adsorbate-free β-Si$_3$N$_4$(0001), Zn atom (in C2H5Zn; bonded to C, and to 3 N and Si of the surface) of reacted ZnEt2 (split into C2H5Zn (on N and Si) and C2H5 (on Si)), coverage 0.67 × 10¹⁴ cm⁻²
functional: r²SCAN+rVV10
remark: the surface is metastable, as it has a lower form; other products may be lower
Zn-C bond distance: 2.38 Å
shortest adsorbate–surface Zn–N distance: 1.95 Å
distance from Zn to the farthest surface N atom bonded to it: 2.27 Å
adsorbate–surface Zn–Si bond length: 2.53 Å
height relative to the topmost heavy atom of the surface before adsorption: 0.4 Å

AlClF adsorbed on Al/Rh-terminated RhAl(110)
functional: rev-vdW-DF2
remark: this method missed its lab check
formation energy w.r.t. Al(s) + HCl(g) + HF(g) + H$_2$(g): -4.14 eV

Ni adatom on Mo(110)
functional: PBEsol
remark: the same calculation in r2SCAN+rVV10 missed its lab check on metal adatoms
adsorption energy relative to the free atom (negative = bound): -5.210 eV

tetragonal Nb$_5$Ba$_2$O$_9$ (P4/mmm, No. 123), at the r2SCAN equilibrium geometry
functional: r²SCAN + spin-orbit coupling + Boltzmann transport with a constant mean free path
remark: the same calculation in r2SCAN missed its lab check; so anisotropic that a polycrystal's value can lie far from the mean
Hall carrier density at 295 K from the absolute value of the average Hall coefficient: 1.85 ×10²² cm⁻³
carrier Hall mobility normalised to a mean free path of 1 nm at 295 K: 1.11 cm²/(V s)

low-density a-InGaZnO$_4$ (ρ = 4.75 g/cm³), O atom (bonded to 3 In and 1 Zn; 3.09 Å from the defect) at an O vacancy holding two H (charge 0; as two H on metals; the missing O was bonded to 1 In, 1 Ga and 1 Zn; nearest metals Ga at 2.0 Å, Zn at 2.2 Å, In at 2.2 Å, Ga at 3.0 Å and Zn at 3.7 Å)
functional: LAK on r²SCAN geometries
remark: such values missed their lab check; a learned potential made the glass
C_Q(¹⁷O): 2.22 MHz

O solute at the fcc Ir Σ5 (001) twist grain boundary, site of lowest segregation energy, one solute atom per 0.74 nm²
functional: r2SCAN
distance between the oxygen solute and its closest iridium neighbor: 1.99 Å
Bader charge on the O solute atom: -0.87 e
Voronoi polyhedral volume of the O solute atom: 14.6 Å³

hydroxylated monoclinic HfO2(-111), with 2.3 terminal OH and 2.3 bridging OH per nm², C atom (in C8H13HfO; bonded to 3 H and C) of the adsorbed product of the step O-H* + Hf(MeCp)2Me(OMe) → O-Hf(MeCp)Me(OMe)* + MeCpH, coverage 0.76 per nm²
functional: r²SCAN ΔSCF on r²SCAN+rVV10 geometries
remark: its lab check passed, but had no case like this; the product may have lower forms
C 1s BE (vs. E$_{vac}$ of the adsorbate-free surface, one-point calibration to experiment): 290.16 eV

Co(0001) + adatom, reaction CoCl2(NH3)2* → CoCl2(NH3)2(g) at the added Co atom (originally bonded to 3 Co), simulation cell with a 1.31 nm² cross-section parallel to the surface
functional: r²SCAN+rVV10
remark: not checked against measurements; a state may be metastable; another spin state is close in energy
E$_{des}$(etch product): 3.45 eV